Compound; Space group; System; Theory; Calculated band-gap energy [eV]
In2Al3N5; R-3m; +2% uniaxial strain along [11-20], other dimensions held; HSE06; 3.33
ordered InP0.5As0.5; R-3m, No. 166; -; N12-SX; 0.95
Pb5CdS6; C2/m, No. 12; -; GW (G0W0@r2SCAN); 1.28
ordered Mg0.5Cd0.25Zn0.25O; P-4m2, No. 115; (001) in-plane biaxial strain of +3%, no out-of-plane cell relaxation; sX-LDA; 2.61
HfPt8; I4/mmm; -; HISS; 0.00
Ti3SO5; P31m; -; r2SCAN+D3(BJ); 2.35
AlSiO3; P-31m; -; PBEsol; 3.92
V2O; P-3m1; -; HSE06; 0.00
RbLiMgSe2; I-4m2; -; DD-r2SCANH; 4.46
TiAuIn; F-43m, No. 216; -; HSE06; 0.72
Pb4CdSTe4; R3m, No. 160; strained +1.2% in shear between [11-20] and [1-100]; PBEsol; 0.42
Co3Al2Ge2; Immm; -1% biaxial strain in the (100) plane; PBEsol; 0.00